Computed values

According to DFT-PBEsol, a single Ir adatom at an Cu-substituted B-type step of Ir(111), with every second edge atom replaced by Cu (remark: the same calculation in r2SCAN+rVV10 missed its lab check on metal adatoms; the adatom is metastable, as it's lower once it enters or rearranges the surface; the added element's arrangement is assumed) has an E_ads at the step foot (vs. free atom, negative = bound) of -7.199 eV.

According to RPBE, a single Rh adatom at a close-packed step on vicinal Cu(100) (remark: the same calculation in r2SCAN+rVV10 missed its lab check on metal adatoms; the adatom is metastable, as it's lower once it enters or rearranges the surface) has an E_ads at the step foot (vs. free atom, negative = bound) of -4.007 eV.